Computed values

r²SCAN+U+rVV10 shifted to the HSE06 gap gives TlCaCrCl6 (space group P-31c) a photon energy at which the direct absorption coefficient reaches 1 μm⁻¹ of 3.25 eV, a computed absorption edge offset above Eg of 0.15 eV, a photon energy at which the direct absorption coefficient reaches 10 μm⁻¹ of 3.47 eV, a direct-transition absorption coefficient α(589 nm) of 0.00 per μm and a maximum theoretical PV efficiency for a 0.5-micrometer-thick absorber (direct absorption only) of 2.5 %.
r2SCAN gives RbSbTeO6 (space group P312) a DOS effective mass md* of the conduction band of 0.55 m₀, an electron effective density of states (Nc) at room temperature of 1e+19 per cm³, an energy separation between the two lowest conduction bands of 2.69 eV, an effective mass of holes of 9.0 m₀, a density-of-states mass md* for holes of 14 m₀ and an effective density of states for holes at room temperature of 1.3e+21 per cm³.